Calculated properties

Compound & Case & Theory & Remark & G(products) − G(reactants) at 25 °C with each gas at 1 bar [eV] & G(products) − G(reactants) at 400 °C with each gas at 1 bar [eV] & G(products) − G(reactants) at 900 °C with each gas at 1 bar [eV] \\
\hline
a-SiC:H with 42 at.% H (modeled as Si40C44H60) & reaction Si-Si + H2S → Si-SH + H-Si of one molecule with one Si-Si bond, at one 2.4 Å bond picked for a low transition state, with the attacked Si bonded to 3 C and 1 Si, and the leaving Si to 3 C and 1 Si at angles of 96°, 101° and 118° to the bond & r²SCAN+rVV10 & this method missed its lab check on reaction energies; the glass is a bond-switching model; other bonds change too & 0.80 & 1.43 & 2.23 \\
amorphous phase of ZnSnO3 & reaction Sn-O + H2O → Sn-OH + H-O of one molecule with one Sn-O bond, at one 2.03 Å bond picked as typical, with the attacked Sn bonded to 6 O, and the leaving O to 1 Zn and 2 Sn at angles of 106° and 128° to the bond & r²SCAN+rVV10 & this method missed its lab check on reaction energies; a learned potential made the glass; other bonds change too; the search is unsure in glasses with a metal; the molecule falls apart with no barrier; the attacked bond doesn't fully break & 1.15 & 1.82 & 2.69 \\
non-crystalline SiOₓ of composition x = 1.5 (Si44O66 cell) & reaction Si-O + NH3 → Si-NH2 + H-O of one molecule with one Si-O bond, at one 1.63 Å bond picked for a low product, with the attacked Si bonded to 4 O, and the leaving O to 2 Si at an angle of 153° to the bond & r²SCAN+rVV10 & this method missed its lab check on reaction energies; the glass is a bond-switching model & 0.50 & 1.09 & 1.83 \\
amorphous phase of GeSe2 & reaction Ge-Se + HF → Ge-F + H-Se of one molecule with one Ge-Se bond, at one 2.38 Å bond picked as typical, with the attacked Ge bonded to 4 Se, and the leaving Se to 2 Ge at an angle of 80° to the bond & r²SCAN+rVV10 & this method missed its lab check on reaction energies; a learned potential made the glass & 0.70 & 1.22 & 1.89 \\